## corundum (aluminum oxide), N substitutional on O neighboring a Mg substitutional on Al (N_O–Mg_Al), charge state +2
r2SCAN results
remark: such values missed their lab check, which had only other elements
initial-state Al 2p binding-energy shift from the perfect crystal (one atom 2.2 Å from the defect's centre): 1.10 eV
initial-state Al 2p binding-energy shift from the perfect crystal (one atom 2.4 Å from the defect's centre): 0.94 eV
initial-state Al 2p binding-energy shift from the perfect crystal (one atom 2.9 Å from the defect's centre): 0.93 eV
initial-state Al 2p binding-energy shift from the perfect crystal (one atom 3.2 Å from the defect's centre): 1.10 eV